According to r2SCAN+U, Ca2CrO8Ta2 in P-1 has a formation energy per atom of -3.07 eV atom⁻¹.
According to r2SCAN+rVV10, C8H5CuN2O2 in P2_1/c has an electron occupation of the 3d subshell per copper atom of 9.7, a barycentre of the filled part of the Cu 3d band referenced to the valence band edge Ev of -1.71 eV, an electron occupation of the 2p subshell per carbon atom of 2.4, a barycentre of the filled part of the C 2p band referenced to the valence band edge Ev of -6.65 eV, an electron occupation of the 2p subshell per oxygen atom of 4.7 and a barycentre of the filled part of the O 2p band referenced to the valence band edge Ev of -5.52 eV.
At the r²SCAN level, AuTa3V8 in P3m1 shows a plasma energy of 2.40 eV, a root-mean-square Fermi velocity of 1.93 ×10⁵ m/s, a ρ0 × λ of 18.2 ×10⁻¹⁶ Ω m², a smallest principal plasma frequency of 1.08 eV, a highest plasma frequency ωp in any direction of 2.83 eV and a resistivity scaling figure of merit ρλ for the best axis of 13.4 ×10⁻¹⁶ Ω m².
At the r²SCAN level, Sc2Co2Zn in C2/c shows a worst-axis resistivity scaling figure of merit ρ0 × λ of 37.7 ×10⁻¹⁶ Ω m².
According to r2SCAN+rVV10, K4YNp3S8 in R-3m has a magnetization of 0.33 T.
According to r2SCAN+U, CrGaIrO6 in P4_2nm has a Pugh's ductility index (B/G) of 2.17, a longitudinal acoustic velocity of 7.10 km s⁻¹, a transverse speed of sound of 3.79 km s⁻¹, an average acoustic velocity of 4.23 km s⁻¹, a θD of 583 K and a κph,min of 1.7 W/mK.
At the r²SCAN level, CuGa4PtSc2 in Amm2 shows an electron occupation of the 3d subshell per scandium atom of 1.9, an occupied Sc 3d band centre relative to EF of -2.18 eV, an electron occupation of the 5d subshell per platinum atom of 8.9, an occupied Pt 5d band centre relative to EF of -4.20 eV, an electron occupation of the 3d subshell per copper atom of 9.6 and an occupied Cu 3d band centre relative to EF of -3.78 eV.
According to r²SCAN, Rh2RuTa in P4/mmm has an average Bader charge of Ta of 1.54 e, an average Bader charge of Ru of -0.37 e and an average Bader charge of Rh of -0.58 e.
According to r²SCAN, Ba3Ga2In2Pt4 in P-3m1 has an average Bader charge of Ba of 1.28 e, an average Bader charge of Pt of -1.36 e, an average Bader charge of In of 0.65 e and an average Bader charge of Ga of 0.14 e.